crystal  space group  case  experiment  theory  theoretical Eg [eV]
Pb2CdSnS4  R3m, No. 160  lattice parameters set to Pb2CdSnSe4 values  -  DFT-PBEsol  0.88
NaNbS2  P-6m2, No. 187  -  -  PBEsol+DMFT  0.75
CH3N3O2Se  P-1  at 2 GPa  -  DSH  6.89
TiNi3SiGe  P-6m2, No. 187  under 2 GPa pressure  -  DFT-HSE06  0.00
Ag3Mn3VS8  R-3m  +1.5% biaxial strain in the (0001) plane, other dimensions held  -  PBEsol+DMFT  0.00
ordered MgGeP1.5As0.5  C2, No. 5  -  -  DFT (LDA)  1.34
Rb2Ga2As2O  C2/m, No. 12  -  -  DFT-HSE06  1.76
BiNbO4  Cmc21  -1.5% biaxial strain in the (001) plane  unstrained BiNbO4 (phase not stated): band gap = 2.6 eV  DFT-r2SCAN  2.82